Computed values

HISr (No. 129); MVS; computed minimum direct band gap: 4.223 eV
CaMgS2 (001) (No. 63), thickness t = 13.7 Å; PBEsol+D3(BJ); computed minimum direct band gap: 3.116 eV
BiLaO3 (10-11) (No. 148), thickness t = 10.2 Å; HSE03; computed minimum direct band gap: 3.695 eV
ordered Mg0.2Cd0.8S0.6Se0.4 (11-20) (No. 160), thickness t = 8.3 Å; HSE06; computed minimum direct band gap: 2.628 eV
Ca2CdI6 (No. 12), nanosheet, thickness of 2 layers; HSE06+D3; computed minimum direct band gap: 3.759 eV
AsBaCaF (101) (No. 129), thickness t = 8.4 Å; TASK (remark: doubtful: the cells may differ in a second way, such as a distortion that only some of them made, so their differences needn't come from the stated change); computed minimum direct band gap: 2.885 eV
Pb4SnSSe4 (R3m), (11-20) surface, 4.3 Å film; rev-vdW-DF2; computed minimum direct band gap: 1.340 eV
Ag2ZnSiO4 (I-4), (100) surface, 4.9 Å film; PBEsol; computed minimum direct band gap: 1.861 eV